DFT results

TiAs2-type HfSb2 was studied in HISS, where its density of states within about 0.4 eV of the Fermi level equals 0.198 states/eV per atom.